We ran r2SCAN meta-GGA on a neutral Pt vacancy (next to 12 Ni) in MnPt3Ni8 (P2/m) (24-atom cell) and found that its mean radial shift ⟨Δr⟩ of the defect's first neighbours (negative if inward) is -0.053 Å and its largest displacement magnitude among host-lattice atoms is 0.070 Å. We ran r2SCAN meta-GGA on neutral Ge on the Ag site (site 3 of 3) in tetragonal Ag₄Ge₃SnSr₂ (P4̄m2, #115) (30-atom supercell) and found that its mean radial shift ⟨Δr⟩ of the defect's first neighbours (negative if inward) is -0.018 Å and its largest displacement magnitude among host-lattice atoms is 0.062 Å. When a neutral Ti monovacancy in cubic Mn₄SnTi (F4̄3m, #216) (24-atom supercell) is calculated with DFT (PBEsol), the mean radial shift ⟨Δr⟩ of the defect's first neighbours (negative if inward) is -0.010 Å and the largest displacement magnitude among host-lattice atoms is 0.148 Å. When a neutral Ti-on-V antisite in TiVO3 (R32) (40-atom cell) is calculated with r2SCAN meta-GGA (remark: not the ground state), the mean radial shift ⟨Δr⟩ of the defect's first neighbours (negative if inward) is -0.028 Å and the largest displacement magnitude among host-lattice atoms is 0.050 Å. When a neutral Cd monovacancy (next to 4 Te) in trigonal Cd₃Mg₃STe₅ (P3m1, #156) (48-atom supercell) is calculated with r2SCAN meta-GGA, the mean radial shift ⟨Δr⟩ of the defect's first neighbours (negative if inward) is -0.240 Å and the largest displacement magnitude among host-lattice atoms is 0.327 Å. When a neutral Al monovacancy (11-fold site) in tetragonal Al₅CoCr (P4/mmm, #123) (28-atom supercell) is calculated with DFT (PBEsol), the mean radial shift ⟨Δr⟩ of the defect's first neighbours (negative if inward) is -0.053 Å and the largest displacement magnitude among host-lattice atoms is 0.299 Å. When neutral Mg on the Y site (6-fold site) in orthorhombic MgO₄Y₂ (Imma, #74) (28-atom supercell) is calculated with r2SCAN meta-GGA, the mean radial shift ⟨Δr⟩ of the defect's first neighbours (negative if inward) is -0.079 Å and the largest displacement magnitude among host-lattice atoms is 0.108 Å. When neutral Au on the In site (site 4 of 4) in orthorhombic AgAu₇In₆Sn₂ (Pmm2, #25) (32-atom supercell) is calculated with r2SCAN meta-GGA, the mean radial shift ⟨Δr⟩ of the defect's first neighbours (negative if inward) is -0.019 Å and the largest displacement magnitude among host-lattice atoms is 0.473 Å.